Calculated properties

DFT-r2SCAN run on (2×1)-reconstructed Si0.5Ge0.5(100) surface with one H bonded to each dimer atom and 0.8 HCl per nm² added afterward, recoil ejection of H from the surface, H recoil perpendicular to and away from the surface, site 0.41 Å below the outermost atom, 1 H–Ge surface bond, cell area 1.22 nm², 0 K (remark: Bader's method divides the host's own bonds unreliably) finished: average net atomic charge (Bader) per Ge atom bonded to it before the recoil is applied = 0.13 e